scalar-relativistic r²SCAN predicts that an isolated neutral Na–Lu atom pair (lowest-energy state found, ratio of the interatomic potential to the unscreened nuclear repulsion) (remark: not checked against measurements) has an interatomic screening function at 0.6 Å separation of 0.0329, an interatomic screening function at 0.7 Å separation of 0.0219, an interatomic screening function at 0.8 Å separation of 0.0152, an interatomic screening function at 0.9 Å separation of 0.0109, an interatomic screening function at 1 Å separation of 0.00801 and an interatomic screening function at 1.1 Å separation of 0.00593.
scalar-relativistic r²SCAN predicts that an isolated neutral F–Na atom pair (lowest-energy state found, ratio of the interatomic potential to the unscreened nuclear repulsion) (remark: not checked against measurements) has an interatomic screening function at 0.8 Å separation of 0.0329, an interatomic screening function at 0.9 Å separation of 0.0261, an interatomic screening function at 1 Å separation of 0.0190, an interatomic screening function at 1.1 Å separation of 0.0124, an interatomic screening function at 1.2 Å separation of 0.00672 and an interatomic screening function at 1.3 Å separation of 0.00248.
scalar-relativistic r²SCAN gives an isolated neutral B–Mn atom pair (lowest-energy state found, ratio of the interatomic potential to the unscreened nuclear repulsion) (remark: not checked against measurements) an interatomic screening function at 1.4 Å separation of 2.05e-05, an interatomic screening function at 1.5 Å separation of -0.000802 and an interatomic screening function at 1.6 Å separation of -0.00147.
scalar-relativistic r²SCAN gives an isolated pair of neutral Rb and Pb atoms (lowest electronic state found, the interaction energy over the bare nuclei's repulsion) (remark: not checked against measurements) an interatomic screening function at 0.35 Å separation of 0.0827, an interatomic screening function at 0.4 Å separation of 0.0653, an interatomic screening function at 0.45 Å separation of 0.0517, an interatomic screening function at 0.5 Å separation of 0.0410, an interatomic screening function at 0.6 Å separation of 0.0269 and an interatomic screening function at 0.7 Å separation of 0.0185.
scalar-relativistic r²SCAN predicts that an isolated neutral Ga–Kr atom pair (lowest-energy state found, ratio of the interatomic potential to the unscreened nuclear repulsion) (remark: not checked against measurements) has an interatomic screening function at 2 Å separation of 0.000395, an interatomic screening function at 2.2 Å separation of 0.000218, an interatomic screening function at 2.4 Å separation of 0.000116, an interatomic screening function at 2.6 Å separation of 5.89e-05, an interatomic screening function at 2.8 Å separation of 2.67e-05 and an interatomic screening function at 3 Å separation of 9.35e-06.
scalar-relativistic r²SCAN predicts that an isolated neutral Si–S atom pair (lowest-energy state found, ratio of the interatomic potential to the unscreened nuclear repulsion) (remark: not checked against measurements) has an interatomic screening function at 1.5 Å separation of -0.000144 and an interatomic screening function at 1.6 Å separation of -0.00165.
scalar-relativistic r²SCAN gives an isolated pair of neutral Mg and Rb atoms (lowest electronic state found, the interaction energy over the bare nuclei's repulsion) (remark: not checked against measurements) an interatomic screening function at 0.5 Å separation of 0.0732, an interatomic screening function at 0.6 Å separation of 0.0509, an interatomic screening function at 0.7 Å separation of 0.0352, an interatomic screening function at 0.8 Å separation of 0.0253, an interatomic screening function at 0.9 Å separation of 0.0190 and an interatomic screening function at 1 Å separation of 0.0148.
scalar-relativistic r²SCAN predicts that an isolated neutral Ag–Hg atom pair (lowest-energy state found, ratio of the interatomic potential to the unscreened nuclear repulsion) (remark: not checked against measurements) has an interatomic screening function at 1.5 Å separation of 0.00105, an interatomic screening function at 1.6 Å separation of 0.000721, an interatomic screening function at 1.8 Å separation of 0.000324, an interatomic screening function at 2 Å separation of 0.000129, an interatomic screening function at 2.2 Å separation of 3.69e-05 and an interatomic screening function at 2.4 Å separation of -3.05e-06.